tetragonal BaCd$_{2}$AuZn (space group I4mm) was studied in r²SCAN+rVV10, where its heat of formation equals -0.4 eV/atom. Within PET-MAD-S 1.6 (machine-learned potential), tetragonal AuSbO$_{4}$ (space group I$\bar{4}$) is found to have a volume of 15 Å3/atom. Within MACE-MPA-0 (machine-learned potential), orthorhombic Mg$_{3}$CdO$_{4}$ (space group Pmm2) is found to have a VRH shear modulus G of 39.82 GPa, a Young's modulus (Voigt–Reuss–Hill average) of 106.4 GPa, a Poisson's ratio ν$_{H}$ in the Hill approximation of 0.336, a longitudinal sound speed in the polycrystalline material of 6.256 km s⁻¹, an aggregate shear-wave velocity V$_{S}$ of 3.111 km s⁻¹ and an elastic-constant Debye temperature T$_{D}$ of 446.9 K. Within GGA-PBEsol, monoclinic Ca$_{2}$MgN$_{2}$ (space group C2/m) (using the Ca$_{2}$MnN$_{2}$ cell parameters) is found to have an electronic density of states near the Fermi level (within about 0.2 eV) of 0.059 states/eV per atom. Within evGW0@r²SCAN, LiBaBi (space group P63/mmc) is found to have a calculated lowest direct band-gap energy E$_{dir}$ of 1.296 eV. Within HSE06+D3(BJ), tetragonal SNF (space group P$\bar{4}$2$_{1}$c) (1 GPa) is found to have a lowest zone-centre optic mode frequency (negative when imaginary) of 54.17 1/cm. cubic In$_{4}$Ni$_{4}$Bi$_{3}$Sb (space group P$\bar{4}$3m) was studied in LAK (remark: doubtful: it includes the strain energy of another functional's geometry), where its heat of formation equals 0.1 eV/atom. Within GGA-PBEsol, HfZrMoRh (space group P4mm) (at 9 GPa) is found to have an electronic density of states near the Fermi level (within about 0.2 eV) of 0.806 states/eV per atom and a ⟨v$_{F}$⟩ of 3.431 10⁵ m/s.